First-principles data

crystal & symmetry & functional & atomic volume [Å³/atom] \\
\hline
Ti2Nb2Cu3 & P3m1 & HISS & 15 \\
HSbS2 & C2/m & rev-vdW-DF2 & 21 \\